Compound & Symmetry & Case & Theory & Remark & Result \\
\hline
Rb$_{4}$PbBr$_{6}$ & R$\bar{3}$c, no. 167 & neutral Rb vacancy (6-fold site), 44-atom cell & PBEsol & doubtful: the moment doesn't fit the electron count, so bands are partly filled on this k-mesh & net μ$_{spin}$ per cell 0.766 Bohr magnetons; maximum spin magnetic moment on a single atom 0.054 Bohr magnetons \\
Ag2PdF4 & - & (010) film, about 9 Å thick (on the ordered crystal's own axes), with H for the outermost F & BLYP & - & valence band maximum below the vacuum level 5.6 eV \\
Te$_{2}$Se & R3m, no. 160 & 2D sheet, 4 layers & r²SCAN+D4 & - & cleavage energy E$_{cl}$ 0.4 J/m² \\
Fe$_{2}$Ni$_{7}$ & P$\bar{3}$1m, no. 162 & (0001) surface, 6.0 Å film & PBEsol & - & work function 5.1 eV \\
Y$_{4}$NiPd$_{3}$As$_{4}$ & Pm, no. 6 & - & SevenNet-l3i5 (machine-learned potential) & - & enthalpy of formation -1.2 eV atom⁻¹ \\
SrNi$_{2}$Ge & P6$_{3}$/mmc, no. 194 & - & HSE12s & - & average DOS within approximately ±0.4 eV of the Fermi level 0.440 states/eV per atom \\
Zr$_{6}$In$_{2}$N & Fm$\bar{3}$m, no. 225 & (111) surface, 15.4 Å film & optPBE-vdW & - & work function 4.2 eV \\
2H-niobium disulphide & - & - & PBEsol+DMFT & - & highest long-lived on-site d-electron moment in the paramagnetic (PM) phase 0.244 Bohr magnetons; maximum equal-time d-shell moment 1.692 Bohr magnetons \\
MgAg$_{2}$SnS$_{4}$ & P$\bar{4}$2m, no. 111 & Cd at the Ag position, 1 in 8 & r2SCAN & - & calculated largest energy gap near the Fermi level 0.739 eV; calculated energy gap between occupied and unoccupied states 0.000 eV \\
TiMnCoGe & F$\bar{4}$3m, no. 216 & - & PBEsol & - & Hill-averaged shear modulus G$_{H}$ 118.1 GPa; Young's modulus E in the Hill approximation 300.0 GPa; single-crystal elastic constant C11 372.0 GPa; single-crystal elastic constant C12 140.1 GPa; single-crystal elastic constant C44 119.5 GPa; VRH Poisson's ratio 0.270 \\
Mg$_{3}$Cd$_{2}$HgTe$_{6}$ & Cm, no. 8 & Zn at the Mg position (site 1 of 3), 1 in 9 & r2SCAN & - & lattice parameter a 17.00 Å; lattice parameter b 4.596 Å; cell parameter along the c axis 10.93 Å; mean distance between the dopant and its 4 nearest neighbours 2.682 Å; relative change in volume per atom -0.877 % \\
Hf$_{2}$Rh$_{2}$In & P4/mbm, no. 127 & (100) surface, 11.3 Å film & HSEsol & - & calculated electronic band gap 0.0 eV \\
Sr$_{2}$PdO$_{4}$ & Pbam, no. 55 & (010) surface, 14.6 Å film & OFR2 & - & calculated smallest valence-to-conduction band gap at the same k-point 0.861 eV \\
KMgAgS2 & P2/c & - & HSE06 & - & calculated largest energy gap near the Fermi level 3.267 eV; calculated energy gap between occupied and unoccupied states 3.267 eV \\
Fe3Co4NiB4 & Amm2 & Cu substituting for Co (next to 4 B, 2 Co and 9 Fe), 1 in 12 & PBEsol & - & energy of substitution 1.0 eV \\
SrCuO$_{2}$ & Cmcm, no. 63 & Ag at the Sr position, 1 in 8 & r²SCAN+D3(BJ)-ATM & - & energy of substitution 5.8 eV \\